crystal; space group; system; functional; remark; result
MgH2OCl2; Pnma; (100) surface, 8.8 Å film; HSE06; -; electron affinity 2.08 eV
MoTa3; Imma; -; PBEsol; -; calculated band gap 0.00 eV
Ga2Co5Mn; I4/mmm; (100) surface, 8.0 Å slab; PBEsol; -; "density of states within about 0.2 eV of the Fermi level 0.889 states/eV per atom; spin polarisation near the Fermi level -30.63 %; largest spin moment on one atom 3.419 μB"
YScAuAg; -; (110) film, about 10 Å thick, with Mg for the outermost Ag; HSE06; -; work function 3.84 eV
TiV2Si6; C222; Cr substituting for V, 1 in 8; r2SCAN; -; substitution energy 0.90 eV
SnAu4Mg2; C2/m; neutral Au vacancy (next to 8 Au and 6 Mg), 42-atom cell, chemical potentials of the pure elements; r2SCAN; doubtful; formation energy 0.44 eV
AlZn4Pd3La2; P-4m2; neutral La-on-Pd antisite (8-fold site), supercell size: 30 atoms; r2SCAN; -; density of states within about 0.4 eV of the Fermi level 0.545 states/eV per atom
ordered Hg0.75Zn0.25S; P-43m; Sb replacing Zn, on 1 of 4 sublattice sites; HSE06; doubtful: it includes the strain energy of another functional's geometry; substitution energy 3.36 eV
Sc4PSe2S; P2/m; neutral Se vacancy (site 2 of 2), 32-atom cell, chemical potentials of the pure elements; r2SCAN; -; formation energy 4.08 eV
Zn3Ni7; C2/m; -; SevenNet-0 (machine-learned potential); -; volume 11.5 Å³/atom
ZrS; P4/nmm; (100) surface, 12.5 Å slab; HSE06; doubtful: it includes the strain energy of another functional's geometry; surface energy 1.21 J/m2
Al2CoRh; Fm-3m; (110) surface, 4.1 Å slab; r2SCAN; -; work function 4.81 eV
TiRbCs2F6; I4/m; O replacing F (6-fold site), on 1 of 18 sublattice sites; r2SCAN; -; "net spin moment of the cell 2 μB; largest spin moment on one atom 0.752 μB"
AlGa4Ag3Ca2; P-4m2; neutral Ag vacancy (5-fold site), supercell size: 30 atoms; r2SCAN+rVV10; -; density of states within about 0.4 eV of the Fermi level 0.422 states/eV per atom
Al3Cr; -; (0001)-cut slab, slab thickness of about 9 Å; MS0; doubtful; work function 4.31 eV
Pb7S5SeTe; Imm2; neutral Te-on-Pb antisite (site 7 of 7), 28-atom cell, chemical potentials of the pure elements; HSE06; doubtful: it includes the strain energy of another functional's geometry; formation energy 2.19 eV